formula	space group	system	functional	remark	E<sub>f</sub> [eV per atom]
MoReS4	Cm	-	r2SCAN+rVV10	doubtful: it includes the strain energy of another functional's geometry	-0.73
CdI<sub>6</sub>Pb<sub>2</sub>	P3m1	-	rev-vdW-DF2	-	-0.91
CrLi<sub>2</sub>Na<sub>6</sub>O<sub>6</sub>	R-3	-	PBE+U	-	-1.59
MoPF	P-6m2	-	rev-vdW-DF2	-	-0.65
C<sub>5</sub>TaTi<sub>4</sub>	I4/mmm	-	MACE-MPA-0 (machine-learned potential)	-	-0.86
Cd<sub>4</sub>S<sub>3</sub>Se	R-3m	-	PET-MAD-S 1.6 (machine-learned potential)	-	-0.73
W2ReO9	P4/mmm	-	DFT (PBEsol)	-	-2.01
AuI<sub>4</sub>Sc	C2/m	-	PET-MAD-S 1.6+D3(BJ) (machine-learned potential)	-	-1.11
Mo<sub>2</sub>S<sub>2</sub>SeTe	-	2D form	DFT-LDA	-	-0.72
CoHg<sub>4</sub>O<sub>5</sub>	C2/m	-	PBE+U	-	-0.66
BN<sub>2</sub>Sc	Amm2	-	DFT (r2SCAN)	doubtful: it includes the strain energy of another functional's geometry	-1.26
PtNi3GeSi3	Pm	-	SevenNet-0 (machine-learned potential)	-	-0.49